Calculated properties

## orthorhombic ordered In0.2Ga0.8 in Imma, No. 74
DFT-r2SCAN results
magnetic moment per atom: 0.00 μB/atom

## Ca5Si2N6 in C2/m, (11-2) surface
DFT-r2SCAN results
surface energy per unit area: 1.02 J m-2

## tetragonal Mn6AlSi in P4/mmm, No. 123
DFT-r2SCAN results
density ρ: 6.30 g/cm³
energy relative to competing phases: 1 meV atom⁻¹
cohesion energy: 3.69 eV per atom
DOS at the Fermi level: 0.55 per eV per atom

## rhombohedral InCr(BO3)2 in R-3, No. 148
DFT-r2SCAN results
rigidity modulus: 97 GPa
Young's modulus: 248 GPa

## ilmenite-type ZnGeO3 in R-3, temperature: 300, carriers: electrons, doping: 19
r2SCAN's bands with HSE06's correction to the gap (with spin-orbit coupling) results
bandgap calculated with spin–orbit coupling (SOC): 4.37 eV

## Ho3Pt in Pnma
DFT-r2SCAN results
atomic volume: 26.8 Å3/atom

## RhPd2Be3 in P4/mmm
r2SCAN, from the optical spectrum results
conduction-electron plasma energy: 5.94 eV

## tetragonal CuZn2InSe4 in I-42m, No. 121
a model fitted to full electron-phonon transport (PBEsol, on bands fitted to HSE06's) results
maximum n-type power factor: 11 μW/(cm K²)

## orthorhombic Sr3Au4Sn4 in Immm, No. 71
DFT-r2SCAN results
atomic volume: 26.8 Å3/atom

## Ba3GeO5 in I4/mcm, (112) surface
DFT-r2SCAN results
surface energy per unit area: 0.77 J m-2

## tetragonal Sc2SiTe in I4_1/amd, No. 141, temperature: 300, grain: 20
Boltzmann equation in the hybrid HSE06 results
average fractional linewidth Γ/ω at room temperature from the HSE06 phonon BTE: 1.23 %
off-diagonal share of the lattice thermal conductivity at room temperature in an HSE06 BTE calculation: 1.70 %

## orthorhombic La3AsS6 in Cmc2_1, No. 36
DFT-HSE06 results
theoretical E_g (direct): 2.78 eV